{"compound": "O-site F dopant in amorphous InGaZnO (In/Ga/Zn = 4/2/3)", "system": "O site originally coordinated by Zn (2.08 Å) and three In (2.11, 2.18, 2.21 Å), E_F at the CBM, referenced to ½F₂ and ½O₂", "method": "DFT-HSE06", "remark": "a learned potential made the glass; not checked against measurements; one site in one model", "formation energy in charge state +1 [eV]": -1.12, "formation energy in charge state -1 [eV]": 0.78}
{"compound": "wurtzite AlN with Zn on 4.17% of the cation sites and Si on 4.17% of the cation sites", "system": "stress-free, one quasi-random Al44Zn2Si2N48 cell", "method": "DFT (LDA)", "remark": "not checked against measurements", "a lattice parameter [Å]": 3.085, "c-axis length [Å]": 4.952}
{"compound": "antipolar o-HfO₂ (Pbca) doped with 6.25 cat.% Ta and with N on 3.12% of the anion sites", "system": "zero stress, one Hf₃₀Ta₂O₆₂N₂ special quasirandom structure (SQS)", "method": "r²SCAN+rVV10", "effective coordination number of Ta": 6.8, "d_mean(Ta), bond length [Å]": 2.066, "effective coordination number of Hf": 6.9, "d_mean(Hf), bond length [Å]": 2.135, "effective coordination number of N": 3.8, "d_mean(N), bond length [Å]": 2.103}
{"compound": "the gas-phase reaction W(C6H6)2 → W(cyclo[CCHCHCHCHCH])(C6H6) + H", "method": "optB88-vdW//PBE0-D3(BJ)", "remark": "not checked against measurements", "reaction enthalpy at 298 K [kJ/mol]": 389.7}
{"compound": "reaction Ru(Me-amd)* + H* → Ru* + HMe-amd* on Ru(10-15)", "system": "HMe-amd: N,N'-dimethylacetamidine, Me-amd: N,N'-dimethylacetamidinate", "method": "optB88-vdW//rev-vdW-DF2", "remark": "this method puts whole depositions too far uphill", "surface reaction energy ΔE, each adsorbate in its own cell [eV]": 0.28}
{"compound": "Ge–Si bond cleavage by aqueous HF₂⁻ in Ge(OSiH₃)₂(SiH₃)-SiH₃ (a cluster model of SiGe beneath its native oxide)", "system": "with 3 extra explicit water molecules and 1 M etchant, via an associative route", "method": "LC-ωPBE-D3(BJ)/SMD//B3LYP-D4", "remark": "this method missed its lab check", "ΔG of the reactant complex vs. separated reactants (25 °C) [kJ/mol]": 29.5, "free-energy difference at 25 °C (first intermediate, an adduct, minus separated reactants) [kJ/mol]": 36.6, "ΔG(IM2) relative to isolated reactants (bond cleaved, new group on central atom, T = 25 °C) [kJ/mol]": 148.1, "G_rel of the product complex (25 °C, reference: infinitely separated reactants) [kJ/mol]": -15.8}
{"compound": "clean monoclinic HfO₂(001) substrate after HCl adsorption", "system": "coverage 0.95 per nm², reacted: split into Cl (on Hf) and H (on O), 1 Cl-H bond opened", "method": "r²SCAN+rVV10", "remark": "the surface is metastable, as it has a lower form", "nonlocal vdW term of the adsorption energy [eV]": -0.19}
{"compound": "gaseous MnCp(CO)3", "method": "ωB97M-V//PBE0-D3(BJ)", "ground-state spin multiplicity": 1}
{"compound": "Cl substituted for Si at the (211) twin boundary of C11b-type MoSi₂", "system": "solute coverage of one atom per 0.85 nm²", "method": "RPBE", "remark": "not checked against measurements", "free-surface minus interface segregation energy per solute atom (Rice-Wang, negative = embrittling), with the solute at its as-cleaved surface site [eV]": -2.79}
{"compound": "clean (111) surface of copper", "system": "reaction HfCp(NMe2)3 → Hf(C5H5)(NMe2)2* + NMe2* (HfCp(NMe2)3 = (cyclopentadienyl)tris(dimethylamido)hafnium) at a full inhibitor layer of pyrrole (bound by pyrrole → C4H4N* + ½ H2; 4.0 per nm²), cell footprint 1.48 nm²", "method": "r²SCAN+rVV10", "remark": "an unconfirmed saddle; the inhibitors move aside, over an unknown barrier", "Hf–N distance of the forming or breaking bond in the activated complex [Å]": 2.64, "Hf–Cu distance of the forming or breaking bond in the activated complex [Å]": 4.85, "N–Cu distance of the forming or breaking bond in the activated complex [Å]": 2.57}
{"compound": "hydroxylated α-quartz SiO₂(0001) (9.7 geminal OH/nm²)", "system": "Ga atom (bonded to 3 C, and to O of the surface) of intact adsorbed GaMe3, surface concentration Γ = 0.70 nm⁻²", "method": "r²SCAN ΔSCF on r²SCAN+rVV10 geometries", "remark": "not checked against measurements", "XPS shift ΔE_B of Ga 2p3/2 relative to Ga with 3 C neighbours in trimethylgallium vapour [eV]": -1.15, "initial-state part of the Ga 2p3/2 shift (relative to Ga bonded to 3 C in gaseous GaMe3) [eV]": -0.33, "final-state (screening) part of the Ga 2p3/2 shift (relative to Ga bonded to 3 C in gaseous GaMe3) [eV]": -0.82}
{"compound": "oxygen-vacancy–fluorine complex near the interface of an amorphous Al₂O₃ film on amorphous InGaZnO₄", "system": "6.4 Å from interface 1 on the amorphous InGaZnO₄ side", "method": "DFT-HSE06", "remark": "one site in one model; the defect moves or rebonds away from this site; a lower structure may be missing; includes a wider rearrangement of the stack; not checked against measurements", "E_B, positive when bound, relative to interstitial F 6.3 Å deep in amorphous InGaZnO₄, E_F = E_CBM of amorphous InGaZnO₄ [eV]": 0.62}
{"compound": "non-crystalline TiO₂ with 4.1 surface OH groups per square nanometer", "system": "reaction O-H* + Hf(NMe2)4 → O-Hf(NMe2)3* + HNMe2 (Hf(NMe2)4 = tetrakis(dimethylamido)hafnium) at a full inhibitor layer of trimethoxy(propyl)silane (bound by Si(nPr)(OMe)3 + H* → SiC5H13O2* + CH4O; 2.0 per nm²), cell footprint 1.46 nm²", "method": "HSE06-D3(BJ)//r²SCAN+rVV10", "remark": "not checked against measurements; one patch of a glass that a learned potential made; other bonds change too", "reaction energy from the separated reactants to the adsorbed products [eV]": -1.67, "reaction energy from the separated reactants to the separated products [eV]": -1.03}
{"compound": "alpha-tellurium dioxide", "system": "Ga_Te defect, μ_Ga − μ_Ga(elemental) = 0 eV, μ_Te − μ_Te(elemental) = 0 eV", "method": "r²SCAN with HSE06 band edges", "remark": "not checked against measurements", "formation energy at the VBM for charge state -1 [eV]": 0.61, "defect formation energy at mid-gap [eV]": -1.47}
{"compound": "polar orthorhombic ZrO₂ (space group 29) with cation-site Ba at 3.12% and compensating O vacancies on 1.56% of the O sublattice", "system": "(111) thin film, in-plane biaxial strain +1%, one Zr₃₁BaO₆₃ quasirandom supercell, homogeneous ferroelectric switching along the polar/spacer layer-exchange path", "method": "DFT (LDA)", "remark": "the same calculation in r2SCAN+rVV10 missed its lab check; real films switch at far lower fields", "forward-switching intrinsic E_c, from the steepest gradient of the energy–polarization path [MV/cm]": 8.3, "intrinsic switching field from the maximum slope of the energy path, backward [MV/cm]": 7.3}
{"compound": "reaction SnCl₂(NH₃)(g) + e⁻ → SnCl₂(g) + NH₃⁺(g) + 2e⁻", "method": "CCSD(T)//ωB97X-D3(BJ)", "remark": "not checked against measurements", "thermodynamic threshold (T = 0 K) [eV]": 11.03}